Calculated properties

Q: What does DFT-PBE give for C14 Laves phase TiFe2?
A: The magnetization M is 0.86 μB/atom.

Task: estimate the r2SCAN+rVV10 result for orthorhombic lanthanum chromium selenide LaCrSe3 (Pnma).
Answer: magnetization M 0.00 μB/atom

Q: What does r2SCAN+rVV10 give for orthorhombic cadmium arsenide CdAs2 (Pna2_1)?
A: The magnetization M is 0.00 μB/atom.

Q: What does DFT-r2SCAN give for orthorhombic cerium iridium germanide CeIr5Ge2 (Immm)?
A: The magnetization M is 0.00 μB/atom.

Q: What does DFT-r2SCAN give for tetragonal Mn-Ru-Ir compound MnRuIr (P4/mmm)?
A: The magnetization M is 0.00 μB/atom.

Task: estimate the DFT-PBE result for monoclinic LiB2F7 (C2).
Answer: magnetization M 0.00 μB/atom

Task: estimate the DFT-PBE result for tetragonal potassium copper titanium selenide K2Cu2TiSe4 (P4_2/mcm).
Answer: magnetization M 0.00 μB/atom

Task: estimate the DFT-r2SCAN result for WO(PO4) (Pnma) (remark: the magnetic order is undecided).
Answer: magnetization M 0.14 μB/atom